DFT results

With r²SCAN, we obtain for an O atom (bonded to 3 In and 1 Zn; 3.26 Å from the defect) at an O vacancy (charge 0; the missing O was bonded to 1 In, 2 Ga and 1 Zn; nearest metals Ga at 1.6 Å, In at 1.7 Å, Ga at 2.5 Å, Zn at 2.6 Å and In at 3.8 Å) in amorphous In-Ga-Zn oxide (In:Ga:Zn = 1:2:1) (remark: not checked against measurements; a learned potential made the glass; with the core hole its sign may differ) an initial-state contribution to the O 1s binding energy shift from the average over O atoms in the defect-free film of -0.50 eV and an initial-state oxygen 1s core-electron binding energy minus that of the same atom without the defect of -0.16 eV.
With harmonic transition-state theory on RPBE//rev-vdW-DF2, we obtain for the reaction CH2CCH2* → CH2CCH* + H* on Ru(0001) a decadic logarithm of the forward rate coefficient in s⁻¹ at 200 °C of 9.3, a decadic logarithm of the forward rate coefficient in s⁻¹ at 300 °C of 10.0, a decadic logarithm of the forward rate coefficient in s⁻¹ at 400 °C of 10.4, a log10 of the backward rate constant in site⁻¹ s⁻¹ at 300 °C and unit coverages of 5.2 and a log10 of the reactive sticking probability at 300 °C of 0.0.